Compound  Space group  Method  Remark  Result
TcY2LiH6  Fm-3m  r²SCAN  the magnetic order is undecided  largest atomic moment 0.26 μB; magnetisation 0.00 T; size of the spin polarisation at Fermi level 0.0 %; lead of parallel spins over the best other order -1.7 meV per magnetic atom
Mn2KSbSe  C2/m  r2SCAN+rVV10  -  largest atomic moment 4.08 μB; magnetisation 0.00 T; lead of parallel spins over the best other order -374 meV per magnetic atom
Sc3Ru  I-42m  r²SCAN  -  largest atomic moment 0.15 μB; magnetisation 0.08 T; size of the spin polarisation at Fermi level 13 %; lead of parallel spins over the best other order 10 meV per magnetic atom
ScLaSb  I4/mmm  r²SCAN  -  largest atomic moment 0.66 μB; magnetisation 0.24 T; size of the spin polarisation at Fermi level 28 %; lead of parallel spins over the best other order 7 meV per magnetic atom
SnEuKF6  P-6  r2SCAN+rVV10  the magnetic order is undecided  largest atomic moment 6.04 μB; magnetisation 0.55 T; size of the spin polarisation at Fermi level 92 %; lead of parallel spins over the best other order 2 meV per magnetic atom
IrRuO4  Cmmm  r²SCAN  -  largest atomic moment 0.50 μB; magnetisation 0.00 T; size of the spin polarisation at Fermi level 0.0 %; lead of parallel spins over the best other order -16 meV per magnetic atom
CoThC  P42/mmc  r²SCAN  -  largest atomic moment 0.84 μB; magnetisation 0.00 T; size of the spin polarisation at Fermi level 0.0 %; lead of parallel spins over the best other order -14 meV per magnetic atom
TcMgB4  Pbam  r²SCAN  the magnetic order is undecided  largest atomic moment 0.15 μB; magnetisation 0.04 T; size of the spin polarisation at Fermi level 11 %; lead of parallel spins over the best other order 1 meV per magnetic atom
Co3Te4  C2/m  r2SCAN+rVV10  -  largest atomic moment 1.17 μB; magnetisation 0.00 T; size of the spin polarisation at Fermi level 0.0 %; lead of parallel spins over the best other order -59 meV per magnetic atom
YbYIr4  F-43m  r²SCAN  -  largest atomic moment 0.38 μB; magnetisation 0.00 T; size of the spin polarisation at Fermi level 0.0 %; lead of parallel spins over the best other order -12 meV per magnetic atom
PdK2As  Cmcm  r2SCAN+rVV10  -  largest atomic moment 0.16 μB; magnetisation 0.06 T; size of the spin polarisation at Fermi level 47 %; lead of parallel spins over the best other order 16 meV per magnetic atom
U3ZrSb5  P63/mcm  r2SCAN+rVV10  -  largest atomic moment 2.52 μB; magnetisation 0.40 T; size of the spin polarisation at Fermi level 72 %; lead of parallel spins over the best other order 7 meV per magnetic atom